{"formula": "ReS6W2", "case": "atomically thin sheet", "xc": "DFT (PBEsol)", "a [Å]": 3.138, "lattice constant b [Å]": 16.13, "mean nearest-neighbour (NN) spacing [Å]": 2.396, "thickness between the outermost atoms [Å]": 3.211}
{"formula": "ordered GeTe0.25Se0.75", "sg": "R3m", "case": "external pressure of 4 GPa", "xc": "DFT (PBEsol)", "minimum optical phonon frequency ω_min at the Γ point (imaginary modes negative) [cm⁻¹]": 38.22}
{"formula": "LiAuSn2", "sg": "P-3m1", "case": "-1.5% uniaxial strain along [0001]", "xc": "optB86b-vdW", "theoretical bandgap energy [eV]": 0.0}
{"formula": "Al2O6SnSr", "sg": "I-42m", "xc": "DFT (PBEsol)", "reciprocal of the direction-averaged inverse hole effective mass [m0]": 1.157}
{"formula": "O3PdSe", "case": "atomically thin sheet, +3% equibiaxial in-plane strain", "xc": "DFT (r2SCAN)", "theoretical bandgap energy [eV]": 1.6}
{"formula": "BaHf2O6Pb", "sg": "P4/mmm", "xc": "TPSS", "remark": "doubtful", "reciprocal of the direction-averaged inverse hole effective mass [m0]": 1.520}
{"formula": "ordered WS1.5Se0.5", "case": "atomically thin sheet, +1.5% uniaxial strain along the shortest lattice vector, other dimensions fixed", "xc": "DFT (r2SCAN)", "remark": "doubtful", "electron affinity χ [eV]": 3.7}
{"formula": "K3O4V", "sg": "I-42m", "xc": "DFT (PBEsol)", "remark": "doubtful", "reciprocal of the direction-averaged inverse hole effective mass [m0]": 5.388}
{"formula": "ordered In0.25Ga0.5Al0.25Sb", "sg": "Pm", "xc": "PET-OMAD-S (machine-learned potential)", "B0 [GPa]": 47}
{"formula": "RbKH4N2", "sg": "Pm", "case": "+1.5% uniaxial strain along [100]", "xc": "DFT (PBEsol)", "remark": "doubtful", "reciprocal of the direction-averaged inverse hole effective mass [m0]": 1.502}
{"formula": "Ge2IrPt", "sg": "Pmc2_1", "case": "(010) in-plane biaxial strain of -2.4%", "xc": "DFT (r2SCAN)", "theoretical bandgap energy [eV]": 0.0}
{"formula": "ordered Sn0.5Si0.5O2", "sg": "Cmmm", "case": "+6.75% [001]/[010] shear strain", "xc": "r²SCAN+D3(BJ)", "remark": "without LO-TO splitting", "maximum zone-center phonon frequency (no LO-TO splitting) [cm⁻¹]": 870}
{"formula": "Mg2Si", "sg": "Fm-3m", "xc": "DFT (r2SCAN)", "B0 [GPa]": 58, "measured": "bulk modulus 55 GPa (Voigt average from measured stiffnesses)"}
{"formula": "Cd6Se5Te", "sg": "Cm", "case": "(010) in-plane biaxial strain of +1.5%", "xc": "PBE0@PBE", "theoretical bandgap energy [eV]": 1.6}
{"formula": "Na2RbS3", "sg": "Amm2", "xc": "DFT (PBE)", "formation enthalpy [eV per atom]": -0.8}
{"formula": "Au2Bi", "sg": "Fd-3m", "xc": "PET-OMAD-S (machine-learned potential)", "minimum optical phonon frequency ω_min at the Γ point (imaginary modes negative) [cm⁻¹]": 12.98}